When ErLiSe2 (R-3m, no. 166) is calculated with HSE06 hybrid DFT (remark: 4f levels left out), the calculated band gap E_g is 2.34 eV.
When LiNaSiH6 (P-31c, no. 163) is calculated with r2SCAN meta-GGA, the mass per unit volume is 1.22 g/cc, the ΔE vs. competing phases is -3 meV/atom and the cohesive energy per atom is 2.54 eV per atom.